DFT results

A Sb atom occupying a Mg lattice site in wurtzite-stannite MgCu2SiS4 (1-in-4 replacement) was studied in r2SCAN+D4, where its net spin magnetic moment per cell equals 1 μ_B and its max. atomic spin moment m_s equals 0.325 μ_B.
The neutral S self-interstitial in cobalt(II) fluorosulfate in P-3 (cell size N_atoms = 33) was studied in rVV10, where its net spin magnetic moment per cell equals 9 μ_B and its max. atomic spin moment m_s equals 2.589 μ_B.
Within GGA-PBEsol, an Ag atom occupying a Mg lattice site in geikielite (magnesium titanate) (1-in-8 replacement) is found to have a net spin magnetic moment per cell of 1 μ_B and a max. atomic spin moment m_s of 0.413 μ_B.
A Zn atom occupying a Cu lattice site in Cu2MnZrS4 in Fmm2 (1-in-8 replacement) was studied in HSE (remark: doubtful), where its net spin magnetic moment per cell equals 0.000 μ_B and its max. atomic spin moment m_s equals 4.323 μ_B.